Task: estimate the B2GP-PLYP-D3(BJ)//ωB97X-D3(BJ) result for the gas-phase dissociative ionization e⁻ + PH2Cl → PHCl⁺ + H + 2 e⁻ (remark: not checked against measurements).
Answer: thermochemical threshold energy at 0 K 12.23 eV

Q: What does ωB97M-V//ωB97X-D3(BJ) give for the polar dissociation SnH2F + e⁻ → F⁻ + SnH2⁺ (weakly associated fragments) + e⁻ in the gas phase (remark: not checked against measurements)?
A: The thermochemical threshold energy at 0 K is 8.25 eV.

Q: What does r2SCAN-D4//ωB97X-D3(BJ) give for the gas-phase ion-pair formation e⁻ + AlH(SMe) → Al(SMe)⁺ + H⁻ + e⁻ (remark: not checked against measurements)?
A: The thermochemical threshold energy at 0 K is 9.37 eV.

Q: What does PBE0-D3(BJ)//ωB97X-D3(BJ) give for the gas-phase ion-pair formation e⁻ + SnMe2Br → SnMe2⁺ + Br⁻ + e⁻ (remark: not checked against measurements)?
A: The thermochemical threshold energy at 0 K is 6.87 eV.

Task: estimate the r2SCAN-D4//ωB97X-D3(BJ) result for the gas-phase dissociative ionization e⁻ + NtBu → (CH3)2CN + CH3⁺ + 2 e⁻ (parent molecule: tert-butylnitrene) (remark: not checked against measurements).
Answer: thermochemical threshold energy at 0 K 10.76 eV

Task: estimate the PBE0-D3(BJ)//ωB97X-D3(BJ) result for the dissociative (e,2e) ionization of gas-phase PH(SiH3) to SiH3⁺ and neutral PH (remark: not checked against measurements).
Answer: thermochemical threshold energy at 0 K 11.04 eV

Q: What does B2GP-PLYP-D3(BJ)//ωB97X-D3(BJ) give for the gas-phase dissociative ionization e⁻ + tBuNH2 → (CH3)2CNH2 + CH3⁺ + 2 e⁻ (parent molecule: tert-butylamine) (remark: this method's mean absolute error is over its lab check's limit)?
A: The thermochemical threshold energy at 0 K is 13.10 eV.

Q: What does CCSD(T)//ωB97X-D3(BJ) give for the gas-phase DEA reaction e⁻ + CHF2CHF2 → CHF2⁻ + CHF2 (parent molecule: 1,1,2,2-tetrafluoroethane) (remark: not checked against measurements)?
A: The thermochemical threshold energy at 0 K is 3.32 eV.

Q: What does ωB97M-V//ωB97X-D3(BJ) give for the gas-phase DEA pathway of Rh(PF3)2 with Rh(PF3)⁻ as the ionic fragment and PF3 as the neutral fragment (remark: not checked against measurements)?
A: The thermochemical threshold energy at 0 K is 0.18 eV.

Q: What does ωB97M-V//ωB97X-D3(BJ) give for the gas-phase ion-pair formation e⁻ + SnCl3(SMe) → SnCl2(SMe)⁺ + Cl⁻ + e⁻ (remark: not checked against measurements)?
A: The thermochemical threshold energy at 0 K is 7.87 eV.

Q: What does B2GP-PLYP-D3(BJ)//ωB97X-D3(BJ) give for the gas-phase reaction e + AlH(OH2) → Al(OH2) + H⁺ + 2e (remark: not checked against measurements; a structure keeps a stray imaginary mode)?
A: The thermochemical threshold energy at 0 K is 16.59 eV.

Task: estimate the PBE0-D3(BJ)//ωB97X-D3(BJ) result for the gas-phase dissociative ionization e⁻ + TaCl3(OEt) → TaCl3⁺ + OEt + 2 e⁻ (remark: not checked against measurements; a structure keeps a stray imaginary mode).
Answer: thermochemical threshold energy at 0 K 11.96 eV

Q: What does ωB97M-V//ωB97X-D3(BJ) give for the gas-phase dissociative electron attachment e⁻ + BMe2(NMe3) → BMe(NMe3) + CH3⁻ (remark: not checked against measurements)?
A: The thermochemical threshold energy at 0 K is 3.57 eV.

Task: estimate the PBE0-D3(BJ)//ωB97X-D3(BJ) result for the gas-phase ion-pair formation e⁻ + BMe2(AsH3) → BMe(AsH3)⁺ + CH3⁻ + e⁻ (remark: not checked against measurements; the neutral has a lower form).
Answer: thermochemical threshold energy at 0 K 10.21 eV

Task: estimate the ωB97M-V//ωB97X-D3(BJ) result for the gas-phase ion-pair formation e⁻ + GaH2(NEtMe) → GaH2⁻ + NEtMe⁺ (rearranged) + e⁻ (remark: not checked against measurements).
Answer: thermochemical threshold energy at 0 K 7.37 eV

Q: What does ωB97M-V//ωB97X-D3(BJ) give for the gas-phase dissociative electron attachment e⁻ + SiMe2I → SiMeI + CH3⁻ (remark: not checked against measurements)?
A: The thermochemical threshold energy at 0 K is 2.26 eV.

Task: estimate the r2SCAN-D4//ωB97X-D3(BJ) result for the gas-phase dissociative electron attachment e⁻ + HfCl3(OSiMe3) → HfCl2(OSiMe3)⁻ + Cl (remark: not checked against measurements).
Answer: thermochemical threshold energy at 0 K 4.46 eV

Task: estimate the ωB97M-V//ωB97X-D3(BJ) result for the gas-phase ion-pair formation e⁻ + CF3NO → CF3⁻ + NO⁺ + e⁻ (parent molecule: trifluoronitrosomethane) (remark: not checked against measurements).
Answer: thermochemical threshold energy at 0 K 9.25 eV

Q: What does r2SCAN-D4//ωB97X-D3(BJ) give for the gas-phase dissociative ionization e⁻ + nOctSH → CH3CH2CH2CH2CH2CH2CH2CH2 + SH⁺ + 2 e⁻ (parent molecule: 1-octanethiol) (remark: not checked against measurements)?
A: The thermochemical threshold energy at 0 K is 13.29 eV.

Task: estimate the ωB97M-V//ωB97X-D3(BJ) result for the gas-phase dissociative ionization e⁻ + Cu(OH)2 → Cu(OH)⁺ + OH + 2 e⁻ (remark: not checked against measurements).
Answer: thermochemical threshold energy at 0 K 12.15 eV

Q: What does PBE0-D3(BJ)//ωB97X-D3(BJ) give for the gas-phase ion-pair formation e⁻ + SnHEt3 → SnEt3⁺ + H⁻ + e⁻ (remark: not checked against measurements)?
A: The thermochemical threshold energy at 0 K is 8.58 eV.

Q: What does CCSD(T)//ωB97X-D3(BJ) give for the dipolar dissociation (DD) channel e⁻ + TeO2Cl → Cl⁻ + [TeO2]⁺ + e⁻ (gas phase) (remark: not checked against measurements; spin-contaminated)?
A: The thermochemical threshold energy at 0 K is 8.35 eV.

Q: What does CCSD(T)//ωB97X-D3(BJ) give for the gas-phase dissociative ionization e⁻ + RuH(CO)3 → Ru(CO)3⁺ + H + 2 e⁻ (remark: not checked against measurements)?
A: The thermochemical threshold energy at 0 K is 10.07 eV.

Task: estimate the r2SCAN-D4//ωB97X-D3(BJ) result for the gas-phase dissociative ionization e⁻ + MoO2(Me-amd) → MoO(Me-amd) + O⁺ + 2 e⁻ (Me-amd: N,N'-dimethylacetamidinato) (remark: not checked against measurements).
Answer: thermochemical threshold energy at 0 K 20.74 eV

Task: estimate the PBE0-D3(BJ)//ωB97X-D3(BJ) result for the gas-phase ion-pair formation e⁻ + AlHCl → AlH⁺ + Cl⁻ + e⁻ (remark: not checked against measurements).
Answer: thermochemical threshold energy at 0 K 8.38 eV

Task: estimate the r2SCAN-D4//ωB97X-D3(BJ) result for the gas-phase dissociative electron attachment e⁻ + RhCp(C2Me2)(CO) → RhCp(CO)⁻ + MeC≡CMe (C2Me2: 2-butyne) (remark: not checked against measurements).
Answer: thermochemical threshold energy at 0 K 0.42 eV

Task: estimate the ωB97M-V//ωB97X-D3(BJ) result for the gas-phase dissociative ionization e⁻ + Ta(NtBu)H2 → Ta(NtBu)H⁺ + H + 2 e⁻ (remark: not checked against measurements).
Answer: thermochemical threshold energy at 0 K 9.94 eV

Q: What does r2SCAN-D4//ωB97X-D3(BJ) give for the gas-phase dissociative electron attachment e⁻ + BCl2(acac) → BCl(acac)⁻ + Cl (acac: acetylacetonato) (remark: not checked against measurements)?
A: The thermochemical threshold energy at 0 K is 3.11 eV.

Task: estimate the r2SCAN-D4//ωB97X-D3(BJ) result for the gas-phase dissociative electron attachment e⁻ + As(OEt)3 → As(OEt)2⁻ + OEt (remark: not checked against measurements; a structure keeps a stray imaginary mode).
Answer: thermochemical threshold energy at 0 K 2.18 eV

Task: estimate the r2SCAN-D4//ωB97X-D3(BJ) result for the gas-phase dissociative electron attachment e⁻ + BCl(OMe) → BCl⁻ + OCH3 (remark: not checked against measurements).
Answer: thermochemical threshold energy at 0 K 4.12 eV

Task: estimate the B2GP-PLYP-D3(BJ)//ωB97X-D3(BJ) result for Br atom elimination from MgClBr upon gas-phase electron capture to leave the MgCl⁻ anion (remark: not checked against measurements).
Answer: thermochemical threshold energy at 0 K 2.57 eV

Q: What does B2GP-PLYP-D3(BJ)//ωB97X-D3(BJ) give for O atom elimination from WO2I upon gas-phase electron capture to leave the WOI⁻ anion (remark: not checked against measurements; a ground state's spin is unsure)?
A: The thermochemical threshold energy at 0 K is 5.45 eV.